Simulation summary

Q: What does PET-OMat-S (machine-learned potential) give for CrTiCN [#8] (+1.2% uniaxial strain along [010])?
A: The energy relative to the unstrained structure is 1.211 meV per atom and the stress along the uniaxial loading direction (positive for tension) is 3.527 GPa.

Task: estimate the DFT-PBE result for scandium orthoniobate (ScNbO4) [#65].
Answer: directionally averaged hole effective mass (harmonic mean) 2.159 m₀, G_VRH 90.47 GPa and modulus of elasticity (Hill average) 232.9 GPa

Task: estimate the DFT-PBEsol result for ZrRuBi [#189].
Answer: atomic volume 19.7 Å³ per atom

Task: estimate the PET-MAD-S 1.6+D3(BJ) (machine-learned potential) result for Sc5GaN6 [C2/m].
Answer: bulk modulus B 209 GPa

Task: estimate the rev-vdW-DF2 result for Pb2BiVO6 [#123] (at 6 GPa) (remark: not the ground state; doubtful).
Answer: electronic density of states at the Fermi level N(EF) 0.174 states/eV per atom

Q: What does PET-MAD-S 1.6 (machine-learned potential) give for InB2N2Sb [Cm] (at 6 GPa) (remark: doubtful: it relaxed to a cell whose proportions differ from the given one's by over 8%)?
A: The atomic volume is 14.4 Å³ per atom.

Q: What does DFT (LDA) give for CuSi2 [#140]?
A: The density of electronic states g(E) within roughly 0.2 eV on either side of the Fermi level is 0.412 states/eV per atom.

Task: estimate the DFT (LDA) result for baddeleyite (zirconium(IV) oxide) (+1% uniaxial strain along [001]).
Answer: energy relative to the unstrained structure 0.442 meV per atom and stress along the uniaxial loading direction (positive for tension) 1.605 GPa

Q: What does DFT-PBEsol give for LaSc [#123] (+1% biaxial strain in the (001) plane)?
A: The density of electronic states g(E) within roughly 0.2 eV on either side of the Fermi level is 1.095 states/eV per atom and the ⟨vF⟩ is 3.953 10⁵ m/s.

Task: estimate the WC result for lead zirconate titanate 50/50 (Pb2ZrTiO6) [#25] (remark: doubtful: it includes the strain energy of another functional's geometry).
Answer: formation energy -2.44 eV atom⁻¹

Task: estimate the DFT-PBEsol result for GaAl2As2Sb [P3m1].
Answer: atomic volume 24.9 Å³ per atom

Task: estimate the WC result for IrCoAgAl [#216] (on the lattice of IrCoNiAl).
Answer: magnetization M 0.27 μB/atom